DFT results

Q: What does PET-OMat-S (machine-learned potential) give for the (0001) surface of Ni3S2 [R32] (7.0 Å film)?
A: The surface energy is 1.1 J/m².

Q: What does r2SCAN give for a (11-20) slab of AlB2-type lutetium diboride (9.6 Å film)?
A: The work function is 3.4 eV.